We ran transition-state theory on optB88-vdW//r²SCAN+rVV10 on tris(dimethylamino)silane adsorbed on a full inhibitor layer of butanethiol (bound by BuSH → C4H9S* + ½ H2; 5.7 per nm²), less one molecule per cell, on clean ruthenium (0001) surface (1.57 nm² surface unit cell) (remark: not checked against measurements; with estimated vibrations) and found that its log10 of the rate coefficient for molecular desorption in s⁻¹ at 150 °C is 9.9, its log10 of the rate coefficient for molecular desorption in s⁻¹ at 250 °C is 11.5 and its log10 of the rate coefficient for molecular desorption in s⁻¹ at 350 °C is 12.6.

When tricarbonyl(trimethylenemethane)ruthenium adsorbed on half-monolayer Cl adsorbed in the fourfold hollows of Cu(100) (c(2×2) overlayer) (1.01 nm² surface unit cell) is calculated with transition-state theory on optB88-vdW//r²SCAN+rVV10 (remark: not checked against measurements), the log10 of the rate coefficient for molecular desorption in s⁻¹ at 150 °C is 11.5 and the log10 of the rate coefficient for molecular desorption in s⁻¹ at 250 °C is 12.5.

When triisobutylaluminium adsorbed on a full inhibitor layer of (dimethylamino)trimethylsilane (bound by SiMe3(NMe2) + H* → SiC3H9* + C2H7N; 2.8 per nm²) on amorphous SiO₂ surface bearing 4.1 OH groups per nm² (1.45 nm² surface unit cell) is calculated with transition-state theory on r²SCAN+rVV10 (remark: not checked against measurements; one patch of a glass that a learned potential made; the slab has a lower form; with estimated vibrations), the log10 of the rate coefficient for molecular desorption in s⁻¹ at 150 °C is 12.4.

When H2 adsorbed on β-Si3N4(0001) with 6.0 OH and 6.0 NH per nm², carrying the product of O-H* + Mo(C6H6)2 → O-Mo(C6H6)(C6H6·H)* (1.50 nm² cell) is calculated with transition-state theory on rev-vdW-DF2//r²SCAN+rVV10 (remark: not checked against measurements; the slab has a lower form), the log10 of the rate coefficient for molecular desorption in s⁻¹ at 150 °C is 12.9, the log10 of the rate coefficient for molecular desorption in s⁻¹ at 250 °C is 12.9, the log10 of the rate coefficient for molecular desorption in s⁻¹ at 350 °C is 12.9 and the log10 of the rate coefficient for molecular desorption in s⁻¹ at 450 °C is 12.8.

We ran transition-state theory on optB88-vdW//r²SCAN+rVV10 on tricarbonyl(trimethylenemethane)ruthenium adsorbed on a full inhibitor layer of butylsilane (bound by SiH3(nBu) → SiC4H11* + ½ H2; 5.6 per nm²), less one molecule per cell, on bare TiN(100) (1.78 nm² cell) (remark: not checked against measurements; with estimated vibrations) and found that its log10 of the rate coefficient for molecular desorption in s⁻¹ at 150 °C is 10.4, its log10 of the rate coefficient for molecular desorption in s⁻¹ at 250 °C is 11.7 and its log10 of the rate coefficient for molecular desorption in s⁻¹ at 350 °C is 12.7.

When MoCl5 adsorbed on a full inhibitor layer of butanethiol (bound by BuSH + OH* → C4H9S* + H2O; 3.1 per nm²) on amorphous Ta₂O₅ surface bearing 4.7 OH groups per nm² (1.27 nm² surface unit cell) is calculated with transition-state theory on HSE06-D3(BJ)//r²SCAN+rVV10 (remark: not checked against measurements; one patch of a glass that a learned potential made; other bonds change too; the slab has a lower form; with estimated vibrations), the log10 of the rate coefficient for molecular desorption in s⁻¹ at 550 °C is 9.0.

We ran transition-state theory on r²SCAN+rVV10 on MoOF4 adsorbed on a full inhibitor layer of acetylacetone (enol) (bound by Hacac + OH* → C5H7O2* + H2O; 3.6 per nm²), less one molecule per cell, on amorphous Al2O3 with 7.2 OH per nm² (1.11 nm² cell) (remark: not checked against measurements; one patch of a glass that a learned potential made; the slab has a lower form; with estimated vibrations) and found that its log10 of the rate coefficient for molecular desorption in s⁻¹ at 250 °C is 5.9, its log10 of the rate coefficient for molecular desorption in s⁻¹ at 400 °C is 8.6 and its log10 of the rate coefficient for molecular desorption in s⁻¹ at 550 °C is 10.2.

When (cyclopentadienyl)tris(dimethylamido)hafnium adsorbed on a full inhibitor layer of 1-octanethiol (bound by OctSH + OH* → C8H17S* + H2O; 4.2 per nm²) on amorphous HfO₂ surface bearing 6.7 OH groups per nm² (1.19 nm² surface unit cell) is calculated with transition-state theory on HSE06-D3(BJ)//r²SCAN+rVV10 (remark: not checked against measurements; one patch of a glass that a learned potential made; with estimated vibrations), the log10 of the rate coefficient for molecular desorption in s⁻¹ at 150 °C is 12.5.